First-principles data

tetragonal CaMnBi2 in P4/nmm was studied in r2SCAN+rVV10, where its average volume of calcium atoms by Bader partitioning equals 15.5 Å^3, its average volume of manganese atoms by Bader partitioning equals 17.4 Å^3 and its average volume of bismuth atoms by Bader partitioning equals 38.8 Å^3.
Within r²SCAN, tetragonal Ti2VAuN in P4/mmm is found to have an average volume of titanium atoms by Bader partitioning of 9.7 Å^3, an average volume of vanadium atoms by Bader partitioning of 10.8 Å^3, an average volume of gold atoms by Bader partitioning of 26.8 Å^3 and an average volume of nitrogen atoms by Bader partitioning of 10.8 Å^3.
monoclinic KLi2Bi3S6 in C2/m was studied in r²SCAN, where its average volume of potassium atoms by Bader partitioning equals 19.0 Å^3, its average volume of lithium atoms by Bader partitioning equals 4.4 Å^3, its average volume of bismuth atoms by Bader partitioning equals 22.6 Å^3 and its average volume of sulfur atoms by Bader partitioning equals 32.5 Å^3.
Within r²SCAN, monoclinic La2Pd2Ga in C2/m is found to have an average volume of lanthanum atoms by Bader partitioning of 23.8 Å^3, an average volume of palladium atoms by Bader partitioning of 26.0 Å^3 and an average volume of gallium atoms by Bader partitioning of 18.7 Å^3.
YCu2Au4Al in R-3m was studied in r²SCAN, where its average volume of yttrium atoms by Bader partitioning equals 14.9 Å^3, its average volume of copper atoms by Bader partitioning equals 12.7 Å^3, its average volume of gold atoms by Bader partitioning equals 23.2 Å^3 and its average volume of aluminum atoms by Bader partitioning equals 6.3 Å^3.
cubic Rb4NaMg3F12 in Im-3m was studied in r²SCAN, where its average volume of rubidium atoms by Bader partitioning equals 22.2 Å^3, its average volume of sodium atoms by Bader partitioning equals 7.4 Å^3, its average volume of magnesium atoms by Bader partitioning equals 4.6 Å^3 and its average volume of fluorine atoms by Bader partitioning equals 14.6 Å^3.
Within r²SCAN, rhombohedral Rb4TlLa3O8 in R-3m is found to have an average volume of rubidium atoms by Bader partitioning of 24.6 Å^3, an average volume of thallium atoms by Bader partitioning of 18.4 Å^3, an average volume of lanthanum atoms by Bader partitioning of 19.1 Å^3 and an average volume of oxygen atoms by Bader partitioning of 16.4 Å^3.
Zn6Sb in P4/mmm was studied in r²SCAN, where its average volume of zinc atoms by Bader partitioning equals 15.3 Å^3 and its average volume of antimony atoms by Bader partitioning equals 29.4 Å^3.
Within r2SCAN+rVV10, monoclinic GaSn5Te6 in C2/m is found to have an average volume of gallium atoms by Bader partitioning of 20.6 Å^3, an average volume of tin atoms by Bader partitioning of 25.2 Å^3 and an average volume of tellurium atoms by Bader partitioning of 36.6 Å^3.
CsRbAgAs in P21/m was studied in r2SCAN+rVV10, where its average volume of cesium atoms by Bader partitioning equals 37.7 Å^3, its average volume of rubidium atoms by Bader partitioning equals 29.1 Å^3, its average volume of silver atoms by Bader partitioning equals 29.3 Å^3 and its average volume of arsenic atoms by Bader partitioning equals 39.1 Å^3.
Within r²SCAN, tetragonal Y4ZrRh5 in P4/mmm is found to have an average volume of yttrium atoms by Bader partitioning of 14.5 Å^3, an average volume of zirconium atoms by Bader partitioning of 13.5 Å^3 and an average volume of rhodium atoms by Bader partitioning of 24.7 Å^3.
orthorhombic WRh5Pt6 in Immm was studied in r²SCAN, where its average volume of tungsten atoms by Bader partitioning equals 12.2 Å^3, its average volume of rhodium atoms by Bader partitioning equals 13.7 Å^3 and its average volume of platinum atoms by Bader partitioning equals 15.8 Å^3.
Within r2SCAN+rVV10, rhombohedral CdIn6Cl8 in R-3 is found to have an average volume of cadmium atoms by Bader partitioning of 15.3 Å^3, an average volume of indium atoms by Bader partitioning of 31.6 Å^3 and an average volume of chlorine atoms by Bader partitioning of 29.3 Å^3.
Within r²SCAN, SrCaCl2F2 in P4/nmm is found to have an average volume of strontium atoms by Bader partitioning of 16.4 Å^3, an average volume of calcium atoms by Bader partitioning of 12.5 Å^3, an average volume of chlorine atoms by Bader partitioning of 27.9 Å^3 and an average volume of fluorine atoms by Bader partitioning of 13.0 Å^3.
Within r²SCAN, orthorhombic Ca3Au2In9 in Immm is found to have an average volume of calcium atoms by Bader partitioning of 15.5 Å^3, an average volume of gold atoms by Bader partitioning of 27.1 Å^3 and an average volume of indium atoms by Bader partitioning of 27.4 Å^3.
Within r²SCAN, orthorhombic NbPt2 in Immm is found to have an average volume of niobium atoms by Bader partitioning of 12.3 Å^3 and an average volume of platinum atoms by Bader partitioning of 17.6 Å^3.
Within r²SCAN, monoclinic La3CoNi in C2/m is found to have an average volume of lanthanum atoms by Bader partitioning of 28.1 Å^3, an average volume of cobalt atoms by Bader partitioning of 22.7 Å^3 and an average volume of nickel atoms by Bader partitioning of 21.1 Å^3.
Within r2SCAN+U, hexagonal CeBr3 in P63/m is found to have an average volume of cerium atoms by Bader partitioning of 20.2 Å^3 and an average volume of bromine atoms by Bader partitioning of 33.3 Å^3.
AuBe5 in F-43m was studied in r²SCAN, where its average volume of gold atoms by Bader partitioning equals 28.4 Å^3 and its average volume of beryllium atoms by Bader partitioning equals 2.7 Å^3.
orthorhombic Cr3Mn in Immm was studied in r²SCAN, where its average volume of chromium atoms by Bader partitioning equals 13.5 Å^3 and its average volume of manganese atoms by Bader partitioning equals 13.9 Å^3.
orthorhombic Ba4AlSi3 in Pmm2 was studied in r²SCAN, where its average volume of barium atoms by Bader partitioning equals 31.9 Å^3, its average volume of aluminum atoms by Bader partitioning equals 29.6 Å^3 and its average volume of silicon atoms by Bader partitioning equals 36.2 Å^3.
Ba4N12Te in R-3 was studied in r²SCAN, where its average volume of barium atoms by Bader partitioning equals 27.5 Å^3, its average volume of nitrogen atoms by Bader partitioning equals 14.2 Å^3 and its average volume of tellurium atoms by Bader partitioning equals 58.8 Å^3.
HgSnGeO5 in C2/c was studied in r²SCAN, where its average volume of mercury atoms by Bader partitioning equals 19.0 Å^3, its average volume of tin atoms by Bader partitioning equals 9.7 Å^3, its average volume of germanium atoms by Bader partitioning equals 8.0 Å^3 and its average volume of oxygen atoms by Bader partitioning equals 14.1 Å^3.
Within r²SCAN, orthorhombic LaRuZn4 in Cmmm is found to have an average volume of lanthanum atoms by Bader partitioning of 24.1 Å^3, an average volume of ruthenium atoms by Bader partitioning of 20.2 Å^3 and an average volume of zinc atoms by Bader partitioning of 19.1 Å^3.
Within r²SCAN, triclinic AgPbAsO4 in P-1 is found to have an average volume of silver atoms by Bader partitioning of 20.6 Å^3, an average volume of lead atoms by Bader partitioning of 22.4 Å^3, an average volume of arsenic atoms by Bader partitioning of 7.5 Å^3 and an average volume of oxygen atoms by Bader partitioning of 14.3 Å^3.
trigonal Sr3(SH)4S in P-3m1 was studied in r2SCAN+rVV10, where its average volume of strontium atoms by Bader partitioning equals 19.4 Å^3, its average volume of hydrogen atoms by Bader partitioning equals 7.3 Å^3 and its average volume of sulfur atoms by Bader partitioning equals 36.3 Å^3.
tetragonal MnFe4SiB2 in I4/mcm was studied in r²SCAN, where its average volume of manganese atoms by Bader partitioning equals 8.9 Å^3, its average volume of iron atoms by Bader partitioning equals 10.3 Å^3, its average volume of silicon atoms by Bader partitioning equals 12.6 Å^3 and its average volume of boron atoms by Bader partitioning equals 8.2 Å^3.
Within r²SCAN, hexagonal Sr2IrGa3 in P63/mmc is found to have an average volume of strontium atoms by Bader partitioning of 18.4 Å^3, an average volume of iridium atoms by Bader partitioning of 27.0 Å^3 and an average volume of gallium atoms by Bader partitioning of 21.1 Å^3.
C3H3F3N4 in P21/c was studied in r2SCAN+rVV10, where its average volume of carbon atoms by Bader partitioning equals 4.7 Å^3, its average volume of hydrogen atoms by Bader partitioning equals 3.3 Å^3, its average volume of nitrogen atoms by Bader partitioning equals 14.6 Å^3 and its average volume of fluorine atoms by Bader partitioning equals 15.1 Å^3.
orthorhombic CsTmMnTe3 in Cmcm was studied in r2SCAN+rVV10, where its average volume of cesium atoms by Bader partitioning equals 39.0 Å^3, its average volume of thulium atoms by Bader partitioning equals 16.4 Å^3, its average volume of manganese atoms by Bader partitioning equals 15.8 Å^3 and its average volume of tellurium atoms by Bader partitioning equals 47.0 Å^3.
rhombohedral Sn2(SO4)3 in R-3 was studied in r²SCAN, where its average volume of tin atoms by Bader partitioning equals 15.7 Å^3, its average volume of sulfur atoms by Bader partitioning equals 3.6 Å^3 and its average volume of oxygen atoms by Bader partitioning equals 16.4 Å^3.
Y6Fe2Au in Immm was studied in r²SCAN, where its average volume of yttrium atoms by Bader partitioning equals 21.5 Å^3, its average volume of iron atoms by Bader partitioning equals 27.9 Å^3 and its average volume of gold atoms by Bader partitioning equals 42.3 Å^3.